DFT results

1. MnVAs2Br2 (Pm), under 0.5 GPa: DFT (PBE) net spin moment 0.66 Bohr magnetons per atom
2. BaSrBi6 (P4/mmm): PET-OMAD-S (machine-learned potential) incompressibility 46 GPa
3. Al2MoO6 (P4_2/mnm): CHGNet 0.3.0 (machine-learned potential) elastic modulus C44 89.85 GPa, polycrystalline Poisson's ratio ν (Hill average) 0.291, polycrystalline longitudinal sound velocity 8.057 km s⁻¹, transverse wave speed c_T in a polycrystalline solid 4.371 km s⁻¹, elastic Debye temperature θ_D 674.7 K
4. WMoS2Se2 (P-6m2), (0001)-plane biaxial strain: -2.4%: rev-vdW-DF2 (remark: without LO-TO splitting) maximum zone-center phonon frequency (no LO-TO splitting) 429 cm^-1
5. NaFeAs (P4/nmm), -3% biaxial strain in the (001) plane, other dimensions held: DFT (PBE) net spin moment 0.00 Bohr magnetons per atom
6. LaPdRuSn2 (I-4m2), +1.6% uniaxial deformation along [001]: PET-OMAD-S (machine-learned potential) V/N 21.9 Å³ per atom
7. ZrHfGe2Si2 (C2), -0.75% uniaxial deformation along [001]: DFT (PBEsol) V/N 16.6 Å³ per atom
8. Al2InN3 (P-3m1): DFT-LDA V/N 9.5 Å³ per atom